First-principles data

diamond(111), with one H on each top C atom, etch step (*C)3CH + Br(g) → (*C)3C• + HBr(g) (Br• taking H), 0.88 nm² cell
functional: HSE06-D3(BJ)//r²SCAN+rVV10
remark: not checked against measurements; its electronic state is in doubt; the gas has taken charge in one state, which semilocal DFT tends to put too low; without the halogen atom's spin-orbit coupling
adsorption energy before reaction (negative if bound): -0.66 eV